DFT results

crystal & symmetry & case & functional & mean distance to the nearest neighbour [Å] & distance between the film's outermost nuclei [Å] & shortest distance between two atoms [Å] \\
\hline
AlBNP & Cm & (010) surface, 6.1 Å film & GGA-PBEsol & 1.714 & 5.546 & 1.428 \\